rev-vdW-DF2 predicts that cyclo[CH(SiI)CHCHCHCH](ads) → cyclo[CH(Si)CHCHCHCH](ads) + I(ads) over Si-terminated TaSi$_2$ (10$\bar{1}$2) (remark: the barrier may be too low, as DFT didn't follow the whole path) has a TS I···Si distance (bond cleavage) of 3.61 Å, a ν‡ (magnitude of the imaginary frequency, fixed slab) of 12 1/cm, a net adsorbate charge at the transition state from Bader analysis of -1.76 e and a ZPVE correction to the forward barrier height of -0.01 eV.

rev-vdW-DF2 predicts that cyclo[CH(SiI)CHCHCHCH](ads) → cyclo[CH(Si)CHCHCHCH](ads) + I(ads) over Si-terminated CoSi$_2$ (111) has a TS I···Si distance (bond cleavage) of 3.34 Å, a ν‡ (magnitude of the imaginary frequency, fixed slab) of 8 1/cm, a net adsorbate charge at the transition state from Bader analysis of -0.03 e and a ZPVE correction to the forward barrier height of -0.03 eV.

rev-vdW-DF2 predicts that the reaction cyclo[CH(SiI2)CHCHCHCH]* → cyclo[CH(SiI)CHCHCHCH]* + I* on Si-terminated C54-TiSi2(111) has a TS I···Si distance (bond cleavage) of 3.33 Å, a ν‡ (magnitude of the imaginary frequency, fixed slab) of 21 1/cm, a net adsorbate charge at the transition state from Bader analysis of -0.52 e and a ZPVE correction to the forward barrier height of 0.00 eV.

rev-vdW-DF2 predicts that the reaction SiHI3* → SiHI2* + I* on Si-terminated NbSi2(10-12) (remark: the barrier may be too low, as DFT didn't follow the whole path) has a TS I···Si distance (bond cleavage) of 3.15 Å, a ν‡ (magnitude of the imaginary frequency, fixed slab) of 45 1/cm, a net adsorbate charge at the transition state from Bader analysis of -0.72 e and a ZPVE correction to the forward barrier height of -0.02 eV.

rev-vdW-DF2 gives SiI$_3$_ads → SiI$_2$_ads + I_ads on silicon-terminated tetragonal WSi$_2$(112) a TS I···Si distance (bond cleavage) of 3.18 Å, a ν‡ (magnitude of the imaginary frequency, fixed slab) of 84 1/cm, a net adsorbate charge at the transition state from Bader analysis of -0.48 e and a ZPVE correction to the forward barrier height of -0.03 eV.

rev-vdW-DF2 gives the surface reaction SiH$_2$I$_2$_ads → SiH$_2$I_ads + I_ads on single-crystal Cu(111) (remark: it probably has a faster way to split) a TS I···Si distance (bond cleavage) of 3.35 Å, a ν‡ (magnitude of the imaginary frequency, fixed slab) of 24 1/cm, a net adsorbate charge at the transition state from Bader analysis of -0.27 e and a ZPVE correction to the forward barrier height of -0.01 eV.